compound	space group	theory	mass density [g/cc]	average nearest-neighbour interatomic distance [Å]	a-axis length [Å]	unit cell dimension c [Å]
Y4Pt4GaSn	P4/mbm, No. 127	r2SCAN	10.20	2.846	7.681	7.310